Calculated properties

B<sub>2</sub>CNi<sub>2</sub>Pr (space group I4/mmm)
functional: DFT (r2SCAN)
nearest neighbours (B–C): 1.50 Å
nearest neighbours (Ni–B): 2.10 Å
nearest neighbours (Pr–C): 2.63 Å

RaAsF (space group Cmcm)
functional: r2SCAN+rVV10
nearest neighbours (As–As): 2.52 Å
nearest neighbours (Ra–F): 2.71 Å

weissbergite (S<sub>2</sub>SbTl) (space group P-1)
functional: r2SCAN+rVV10
nearest neighbours (Sb–S): 2.42 Å
nearest neighbours (Tl–S): 3.03 Å

MnPO<sub>4</sub>·H<sub>2</sub>O (space group C2/c)
functional: r2SCAN+U
nearest neighbours (H–O): 0.99 Å
nearest neighbours (P–O): 1.53 Å
nearest neighbours (Mn–O): 1.90 Å

FO<sub>6</sub>P<sub>2</sub>Sb (space group C2/c)
functional: DFT (r2SCAN)
nearest neighbours (P–O): 1.47 Å
nearest neighbours (Sb–O): 2.03 Å
nearest neighbours (Sb–F): 2.22 Å

Nb<sub>2</sub>O<sub>4</sub>Sr (space group Pbcm)
functional: DFT (r2SCAN)
nearest neighbours (Nb–O): 2.11 Å
nearest neighbours (Sr–O): 2.40 Å

In2Te2S (space group C2/m)
functional: r2SCAN+rVV10
nearest neighbours (In–S): 2.40 Å
nearest neighbours (In–Te): 2.82 Å

BaO<sub>3</sub>Sn<sub>2</sub> (space group C2/c)
functional: DFT (r2SCAN)
nearest neighbours (Sn–O): 2.05 Å
nearest neighbours (Ba–O): 2.64 Å